* hydroxylated monoclinic HfO2(-111) slab carrying 2.3 terminal OH groups, 2.3 bridging OH groups and 2.3 H2O molecules per square nanometer of surface, surface Hf atom (bonded to 6 O, and to O of the adsorbate; 2.0 Å below the adsorbate-free surface's top heavy atom) beside intact adsorbed MeOH, θ = 0.76 nm⁻²: r²SCAN ΔSCF on r²SCAN+rVV10 geometries (remark: its lab check passed, but had no case like this; its calibration, in a metal, may not carry over; less sure for a transition metal in a compound) binding energy Eb of the hafnium 4f7/2 level with respect to the vacuum level of the surface without adsorbates (calibrated to one measured line) 21.13 eV